Simulation summary

Compound	Case	Method	Remark	net spin magnetic moment in charge state +2 [Bohr magnetons]	Shortest bond length of the N atom, to C, charge state +2 [Å]	Intrinsic atomic orbital charge, N atom, q = +2 [e]
silicon dangling bond bonded to three C with N substituted for the silicon atom, near the interface of SiO$_{2}$ on 4H-SiC(11$\bar{2}$0)	site 0.8 Å into 4H-SiC from slab interface 2	HSE06 hybrid DFT	one site in one model	0.00	1.440	0.09